Simulation summary

PBEsol ΔSCF on r2SCAN+rVV10 geometries predicts that a Cl atom (bonded to Ge of the surface) of reacted Si2Cl6 (split into Cl5Si2 (on Ge) and Cl (on Ge)) on bare Ge(100) p(2×2) surface with tilted dimers (surface coverage 0.78 nm⁻²) (remark: not checked against measurements; other products may be lower) has a core-level Cl 2p3/2 binding-energy shift (relative to Cl bonded to Si in gaseous Si2Cl6) of -3.35 eV.